Simulation summary

Formula	Space group	Case	Method	Remark	Result
Ge3Si	P-4m2	+3% shear strain between [100] and [001]	PET-OMat-S (machine-learned potential)	-	lowest optical-branch frequency at the BZ center (negative for an imaginary mode) 86.63 cm^-1
1T-TiSe2	-	-0.8% biaxial strain in the (0001) plane	r2SCAN+rVV10	-	lowest optical-branch frequency at the BZ center (negative for an imaginary mode) 144.7 cm^-1
half-Heusler MnCoSb	F-43m	-	DFT-r2SCAN	doubtful	lowest optical-branch frequency at the BZ center (negative for an imaginary mode) 190.5 cm^-1
Cd1 Te2 Zn1	P3m1	-	bond-order (force field)	-	lowest optical-branch frequency at the BZ center (negative for an imaginary mode) 62.21 cm^-1
Cu1 In1 S2	C2/m	-	PET-MAD-S 1.6 (machine-learned potential)	-	lowest optical-branch frequency at the BZ center (negative for an imaginary mode) 21.92 cm^-1
rhombohedral KAsF6	R-3	-3% uniaxial strain along [11-20]	DFT-PBE	-	lowest optical-branch frequency at the BZ center (negative for an imaginary mode) 26.47 cm^-1; mean high-frequency relative permittivity 1.950; n∞ (orientational average) 1.397
S5 Ta2	Cmmm	-	MACE-MPA-0 (machine-learned potential)	-	lowest optical-branch frequency at the BZ center (negative for an imaginary mode) -116.6 cm^-1
In2NAs	P-4m2	-	DFT-PBEsol	-	lowest optical-branch frequency at the BZ center (negative for an imaginary mode) 70.02 cm^-1